Calculated properties

BKS (force field) predicts that pyrite-type silica [Pa-3] (3 GPa) has a frequency of the lowest Γ-point optical mode (negative values denote imaginary frequencies) of 307.9 cm^-1.
rev-vdW-DF2 gives Al₅N₃PAs [Imm2] (remark: doubtful: it includes the strain energy of another functional's geometry) a formation energy per atom of -0.91 eV/atom.